Q: What does r2SCAN+rVV10 give for Y in place of Hf paired with a vacancy of O at the 180° domain wall on (100) in polar orthorhombic (Pca21) HfO2 (with the tetragonal pattern reversed and the polar layers in register, charge +1, defect at (0, 0, 0) and (-0.25, -0.25, 0.25) of the non-polar parent's cell, 3-fold O site, one defect per 51 Å² of wall)?
A: The smallest Y bond length, most stable domain-wall configuration is 2.16 angstrom, the Bader charge on Y at the lowest-energy domain-wall site is 2.23 e, the minimum bond length at Y in the domain where the defect is lowest in energy is 2.17 angstrom and the Bader charge of Y in its preferred domain is 2.22 e.

Q: What does r2SCAN+rVV10 give for Y in place of Zr paired with a vacancy of O at the 180° domain wall on (010) in polar orthorhombic (Pca21) ZrO2 (with the tetragonal pattern reversed and the polar layers in register, which is locally Pbca, charge +1, defect at (0, 0, 0) and (-0.25, -0.25, 0.25) of the non-polar parent's cell, 3-fold O site, one defect per 54 Å² of wall) (remark: the defect changes its form as the wall passes)?
A: The minimum bond length at Y in the domain where the defect is lowest in energy is 2.18 angstrom and the Bader charge of Y in its preferred domain is 2.22 e.

Q: What does r2SCAN+rVV10 give for the Y_Hf–V_O defect pair at a 90° head-to-tail domain wall on the (011) plane of ferroelectric Hf$_{0.5}$Zr$_{0.5}$O$_{2}$ (Pca21) (a twin that exchanges b and c, by the operation (a,c,b), cations ordered in planes that alternate along a, charge +1, defect at (0, 0, 0) and (0.25, -0.25, -0.25) of the non-polar parent's cell, 3-fold O site, one defect per 75 Å² of wall)?
A: The smallest Y bond length, most stable domain-wall configuration is 2.12 angstrom, the Bader charge on Y at the lowest-energy domain-wall site is 2.22 e, the minimum bond length at Y in the domain where the defect is lowest in energy is 2.12 angstrom and the Bader charge of Y in its preferred domain is 2.22 e.